* amorphous InGaZnO4 of low density (5.53 g/cm³), 12 O atoms (those within 4 Å of the defect) at interstitial H (charge -1; as H on metal; nearest metals Zn at 1.7 Å, Ga at 1.8 Å, Zn at 2.2 Å, Ga at 2.9 Å and Ga at 3.1 Å): r2SCAN meta-GGA (remark: not checked against measurements; a learned potential made the glass; usually not the lowest form at this charge; without the cell's charged background, about 0.2 eV higher per unit of positive charge) initial-state contribution to the mean oxygen 1s binding-energy shift from the same atoms in the absence of the defect -0.17 eV